First-principles data

According to r²SCAN, modified-fluorite RuO2 has a share of sunlight that a flat surface absorbs of 49 % and a transmittance of daylight through a film 200 nm thick of 0.0 %.
According to r²SCAN, Li12Zn3Al3Sn2 in R3m has a share of sunlight that a flat surface absorbs of 38 %, a plasmonic quality −ε1/ε2 at 800 nm of 1.24, a reflectance at 800 nm of 71 %, a transmittance of daylight through a film 10 nm thick of 50 % and a contrast of the reflectance between polarisations at 800 nm of 7 points.
At the r²SCAN level, NbC in P63/mmc shows a share of sunlight that a flat surface absorbs of 47 %, a plasmonic quality −ε1/ε2 at 633 nm of 0.00, a reflectance at 633 nm of 47 %, a contrast of the reflectance between polarisations at 633 nm of 7 points and a ratio of the second-greatest to the greatest of the three principal plasma energies of 0.67.
According to r²SCAN, Sc2Ru2Rh4C in I4/mmm has a share of sunlight that a flat surface absorbs of 39 %, a plasmonic quality −ε1/ε2 at 633 nm of 0.10, a reflectance at 633 nm of 54 %, a transmittance of daylight through a film 10 nm thick of 26 %, a contrast of the reflectance between polarisations at 633 nm of 7 points and a mean ε2 of the transitions between bands from 800 to 2500 nm of 40.0.
At the r²SCAN level, PdZnAs in F-43m shows a share of sunlight that a flat surface absorbs of 42 %, a plasmonic quality −ε1/ε2 at 633 nm of 0.00, a reflectance at 633 nm of 40 %, a transmittance of daylight through a film 10 nm thick of 35 %, a contrast of the reflectance between polarisations at 633 nm of 0 points and a ratio of the second-greatest to the greatest of the three principal plasma energies of 1.
According to r2SCAN+rVV10, Ac2SnTe4Se3 in Cmcm has a share of sunlight that a flat surface absorbs of 46 %, a plasmonic quality −ε1/ε2 at 633 nm of 0.00, a reflectance at 633 nm of 36 %, a transmittance of daylight through a film 10 nm thick of 48 %, a contrast of the reflectance between polarisations at 633 nm of 11 points and a ratio of the second-greatest to the greatest of the three principal plasma energies of 1.
At the r²SCAN level, YPd2Ga in Fm-3m shows a share of sunlight that a flat surface absorbs of 34 %, a plasmonic quality −ε1/ε2 at 633 nm of 1.33, a reflectance at 633 nm of 68 % and a transmittance of daylight through a film 10 nm thick of 59 %.
At the r²SCAN level, CaIn7Sn in Cm shows a share of sunlight that a flat surface absorbs of 17 %, a plasmonic quality −ε1/ε2 at 633 nm of 1.42, a reflectance at 633 nm of 82 %, a transmittance of daylight through a film 10 nm thick of 17 %, a contrast of the reflectance between polarisations at 633 nm of 7 points and a mean ε2 of the transitions between bands from 800 to 2500 nm of 90.8.
At the r2SCAN+rVV10 level, Rb2Au3Tl in Pmma shows a share of sunlight that a flat surface absorbs of 47 %, a plasmonic quality −ε1/ε2 at 1064 nm of 0.00, a reflectance at 1064 nm of 54 %, a transmittance of daylight through a film 10 nm thick of 28 % and a contrast of the reflectance between polarisations at 1064 nm of 12 points.
At the r²SCAN level, Mg2Pt in Pnma shows a share of sunlight that a flat surface absorbs of 25 %, a plasmonic quality −ε1/ε2 at 633 nm of 1.48, a reflectance at 633 nm of 79 % and a transmittance of daylight through a film 10 nm thick of 33 %.
At the r²SCAN level, LiCdIn in Pmma shows a share of sunlight that a flat surface absorbs of 29 %, a plasmonic quality −ε1/ε2 at 250 nm of 2.41, a reflectance at 250 nm of 76 %, a transmittance of daylight through a film 10 nm thick of 14 % and a contrast of the reflectance between polarisations at 250 nm of 5 points.
According to r²SCAN, Li2InSn2 in I4/mmm has a share of sunlight that a flat surface absorbs of 14 %, a plasmonic quality −ε1/ε2 at 300 nm of 1.78, a reflectance at 300 nm of 71 % and a transmittance of daylight through a film 10 nm thick of 23 %.
At the r²SCAN level, Nb5Pd4As4 in I4/m shows a share of sunlight that a flat surface absorbs of 44 %, a plasmonic quality −ε1/ε2 at 633 nm of 0.00, a reflectance at 633 nm of 50 %, a transmittance of daylight through a film 10 nm thick of 22 %, a contrast of the reflectance between polarisations at 633 nm of 2 points and a ratio of the second-greatest to the greatest of the three principal plasma energies of 0.88.
At the r2SCAN+rVV10 level, Zr2PTe2 in R-3m shows a share of sunlight that a flat surface absorbs of 57 %, a plasmonic quality −ε1/ε2 at 1064 nm of 0.00, a reflectance at 1064 nm of 47 %, a transmittance of daylight through a film 10 nm thick of 30 %, a contrast of the reflectance between polarisations at 1064 nm of 14 points and a ratio of the second-greatest to the greatest of the three principal plasma energies of 1.
According to r2SCAN+rVV10, Zr2CTe2 in P-3m1 has a share of sunlight that a flat surface absorbs of 52 %, a plasmonic quality −ε1/ε2 at 633 nm of 0.00 and a reflectance at 633 nm of 43 %.
According to r²SCAN, Ca2Al7Si in P4mm has a share of sunlight that a flat surface absorbs of 39 %, a plasmonic quality −ε1/ε2 at 532 nm of 0.07, a reflectance at 532 nm of 61 %, a transmittance of daylight through a film 10 nm thick of 14 % and a contrast of the reflectance between polarisations at 532 nm of 1 points.
At the r²SCAN level, Sr4Cu4Cd in P-3m1 shows a share of sunlight that a flat surface absorbs of 33 %, a plasmonic quality −ε1/ε2 at 555 nm of 1.16, a reflectance at 555 nm of 60 %, a transmittance of daylight through a film 10 nm thick of 56 %, a contrast of the reflectance between polarisations at 555 nm of 27 points and a ratio of the second-greatest to the greatest of the three principal plasma energies of 1.
At the r²SCAN level, CsRu2As2 in I4/mmm shows a share of sunlight that a flat surface absorbs of 61 %, a plasmonic quality −ε1/ε2 at 633 nm of 0.00, a reflectance at 633 nm of 38 %, a transmittance of daylight through a film 10 nm thick of 31 %, a contrast of the reflectance between polarisations at 633 nm of 0 points and a ratio of the second-greatest to the greatest of the three principal plasma energies of 1.
At the r²SCAN level, YRu2Ge2 in I4/mmm shows a share of sunlight that a flat surface absorbs of 50 %, a plasmonic quality −ε1/ε2 at 633 nm of 0.00, a reflectance at 633 nm of 47 %, a transmittance of daylight through a film 10 nm thick of 30 %, a contrast of the reflectance between polarisations at 633 nm of 5 points and a ratio of the second-greatest to the greatest of the three principal plasma energies of 0.72.
At the r²SCAN level, PdHg2 in P4/mmm shows a share of sunlight that a flat surface absorbs of 37 %, a plasmonic quality −ε1/ε2 at 633 nm of 0.49, a reflectance at 633 nm of 60 % and a transmittance of daylight through a film 10 nm thick of 36 %.
According to r²SCAN, Sc6Rh4Sn in P-6m2 has a share of sunlight that a flat surface absorbs of 48 %, a plasmonic quality −ε1/ε2 at 633 nm of 0.00, a reflectance at 633 nm of 46 %, a transmittance of daylight through a film 10 nm thick of 27 %, a contrast of the reflectance between polarisations at 633 nm of 4 points and a mean ε2 of the transitions between bands from 800 to 2500 nm of 32.8.
At the r²SCAN level, YPd2Ge2 in I4/mmm shows a share of sunlight that a flat surface absorbs of 41 %, a plasmonic quality −ε1/ε2 at 633 nm of 0.40, a reflectance at 633 nm of 55 %, a transmittance of daylight through a film 10 nm thick of 45 %, a contrast of the reflectance between polarisations at 633 nm of 24 points and a ratio of the second-greatest to the greatest of the three principal plasma energies of 0.67.
At the r²SCAN level, SrGaSi in P-6m2 shows a share of sunlight that a flat surface absorbs of 57 %, a plasmonic quality −ε1/ε2 at 800 nm of 0.00, a reflectance at 800 nm of 31 %, a transmittance of daylight through a film 10 nm thick of 37 % and a contrast of the reflectance between polarisations at 800 nm of 22 points.
At the r2SCAN+rVV10 level, In3NbS2 in P-6m2 shows a share of sunlight that a flat surface absorbs of 29 %, a plasmonic quality −ε1/ε2 at 633 nm of 0.46 and a reflectance at 633 nm of 72 %.